Calculated properties

CuCoS4 (space group P2/m) by r2SCAN → EFG Vzz (Cu) -0.78 ×10²¹ V/m², ηQ(Cu) 0.25, abs(CQ) for Cu 4.13 MHz, max. NQR freq. (Cu) 2.09 MHz, EFG Vzz (Co) 1.08 ×10²¹ V/m², ηQ(Co) 0.54
Cu2MoO7Se (space group P2_1/c, #14) by r2SCAN+U+rVV10 → EFG Vzz (Mo) -3.51 ×10²¹ V/m², ηQ(Mo) 0.75, abs(CQ) for Mo 1.87 MHz, max. NQR freq. (Mo) 0.514 MHz, EFG Vzz (Se) -34.4 ×10²¹ V/m², ηQ(Se) 0.02
sodium thorium plutonium nitride (Na3Th2PuN6) (space group C2/m, #12) by r2SCAN → EFG Vzz (Th) 62.8 ×10²¹ V/m², ηQ(Th) 0.10, abs(CQ) for Th 4719 MHz, max. NQR freq. (Th) 1413 MHz
calcium titanium sulfide (CaTi4S8) (space group R-3m, #166) by r2SCAN → EFG Vzz (Ca) -0.05 ×10²¹ V/m², ηQ(Ca) 0.00, abs(CQ) for Ca 0.048 MHz, max. NQR freq. (Ca) 0.010 MHz
Zr5Co4Zn (space group P4/mmm) by r2SCAN → EFG Vzz (Zn) 0.17 ×10²¹ V/m², ηQ(Zn) 0.00, abs(CQ) for Zn 0.513 MHz, max. NQR freq. (Zn) 0.154 MHz
Ti2Nb3Si4 (space group P21/c) by r2SCAN → EFG Vzz (Ti) 1.75 ×10²¹ V/m², ηQ(Ti) 0.24, abs(CQ) for Ti 10.5 MHz, max. NQR freq. (Ti) 2.23 MHz
Y10B2Br15 (space group P-1, #2) by r2SCAN+rVV10 → EFG Vzz (B) 0.08 ×10²¹ V/m², ηQ(B) 0.55, abs(CQ) for B 0.081 MHz, max. NQR freq. (B) 0.042 MHz
Tl2Cr2AsS6 (space group C2/m) by r2SCAN → EFG Vzz (As) 0.79 ×10²¹ V/m², ηQ(As) 0.13, abs(CQ) for As 5.98 MHz, max. NQR freq. (As) 3.00 MHz
CaMg14VO16 (space group Pmmm) by r2SCAN+U → EFG Vzz (Ca) -3.69 ×10²¹ V/m², ηQ(Ca) 0.39, abs(CQ) for Ca 3.64 MHz, max. NQR freq. (Ca) 0.768 MHz, EFG Vzz (V) -4.04 ×10²¹ V/m², ηQ(V) 0.32
francium manganese phosphide (FrMnP) (space group P4/nmm, #129) by r2SCAN+rVV10 → EFG Vzz (Fr) 6.15 ×10²¹ V/m², ηQ(Fr) 0.00, EFG Vzz (Mn) 3.20 ×10²¹ V/m², ηQ(Mn) 0.00, abs(CQ) for Mn 25.5 MHz, max. NQR freq. (Mn) 7.66 MHz
LiBH4·H2O (space group P21/c) by r2SCAN+rVV10 → EFG Vzz (Li) 0.102 ×10²¹ V/m², ηQ(Li) 0.28, abs(CQ) for Li 0.098 MHz, max. NQR freq. (Li) 0.050 MHz, EFG Vzz (B) 0.187 ×10²¹ V/m², ηQ(B) 0.70
matlockite-type BaBrF by r2SCAN+rVV10 → EFG Vzz (Ba) 3.27 ×10²¹ V/m², ηQ(Ba) 0.00, abs(CQ) for Ba 18.6 MHz, max. NQR freq. (Ba) 9.32 MHz, EFG Vzz (Br) -1.72 ×10²¹ V/m², ηQ(Br) 0.00
Sm3Ru intermetallic (space group Pnma, #62) by r2SCAN → EFG Vzz (Ru) 5.31 ×10²¹ V/m², ηQ(Ru) 0.79, abs(CQ) for Ru 59.0 MHz, max. NQR freq. (Ru) 16.2 MHz
C4H8Cl2O (space group C2/c, #15) by r2SCAN+rVV10 → EFG Vzz (O) -17.9 ×10²¹ V/m², ηQ(O) 0.26, abs(CQ) for O 11.1 MHz, max. NQR freq. (O) 3.28 MHz
barium rhodium arsenide (Ba2RhAs) (space group Amm2, #38) by r2SCAN+rVV10 → EFG Vzz (Rh) -17.1 ×10²¹ V/m², ηQ(Rh) 0.05, EFG Vzz (As) -4.87 ×10²¹ V/m², ηQ(As) 0.61, abs(CQ) for As 36.6 MHz, max. NQR freq. (As) 19.4 MHz
Sc8NiSn2 intermetallic (space group C2/m, #12) by r2SCAN → EFG Vzz (Ni) -7.23 ×10²¹ V/m², ηQ(Ni) 0.42, abs(CQ) for Ni 28.3 MHz, max. NQR freq. (Ni) 14.6 MHz, EFG Vzz (Sn) 5.80 ×10²¹ V/m², ηQ(Sn) 0.01
TaVFe4 intermetallic (space group F-43m, #216) by r2SCAN → EFG Vzz (Ta) 0.00 ×10²¹ V/m², EFG Vzz (V) 0.00 ×10²¹ V/m², EFG Vzz (Fe) -4.90 ×10²¹ V/m², ηQ(Fe) 0.00
K2Hg(SeO3)2 (space group R-3m) by r2SCAN → EFG Vzz (K) 0.091 ×10²¹ V/m², ηQ(K) 0.00, abs(CQ) for K 0.132 MHz, max. NQR freq. (K) 0.066 MHz, EFG Vzz (Se) -33.4 ×10²¹ V/m², ηQ(Se) 0.00
potassium copper fluoride (K2CuF4) (space group Cmce, #64) by r2SCAN+U → EFG Vzz (K) -0.90 ×10²¹ V/m², ηQ(K) 0.00, abs(CQ) for K 1.32 MHz, max. NQR freq. (K) 0.659 MHz, EFG Vzz (Cu) -22.6 ×10²¹ V/m², ηQ(Cu) 0.10
Fe2CoB2 (space group Immm) by r2SCAN → EFG Vzz (Fe) -1.04 ×10²¹ V/m², ηQ(Fe) 0.57, EFG Vzz (Co) -2.44 ×10²¹ V/m², ηQ(Co) 0.13, abs(CQ) for Co 24.8 MHz, max. NQR freq. (Co) 5.30 MHz
cesium calcium neptunium oxide (Cs2Ca2NpO6) (space group C2/m, #12) by r2SCAN+U → EFG Vzz (Cs) -17.9 ×10²¹ V/m², ηQ(Cs) 0.13, abs(CQ) for Cs 1.49 MHz, max. NQR freq. (Cs) 0.318 MHz, EFG Vzz (Ca) 3.49 ×10²¹ V/m², ηQ(Ca) 0.11
calcium gold gallium germanide (Ca2Au3Ga4Ge) (space group P-4m2, #115) by r2SCAN → EFG Vzz (Ca) 1.47 ×10²¹ V/m², ηQ(Ca) 0.39, abs(CQ) for Ca 1.45 MHz, max. NQR freq. (Ca) 0.307 MHz, EFG Vzz (Ge) -9.95 ×10²¹ V/m², ηQ(Ge) 0.00
niobium cobalt boride (NbCoB) (space group P-62m, #189) by r2SCAN → EFG Vzz (Nb) 2.14 ×10²¹ V/m², ηQ(Nb) 0.23, abs(CQ) for Nb 16.6 MHz, max. NQR freq. (Nb) 2.75 MHz, EFG Vzz (Co) 1.98 ×10²¹ V/m², ηQ(Co) 0.02
Sn2Sc6CN (space group P4/mmm, #123) by r2SCAN → EFG Vzz (Sn) -0.09 ×10²¹ V/m², ηQ(Sn) 0.00, EFG Vzz (C) 0.01 ×10²¹ V/m², EFG Vzz (N) -0.17 ×10²¹ V/m², ηQ(N) 0.00, abs(CQ) for N 0.082 MHz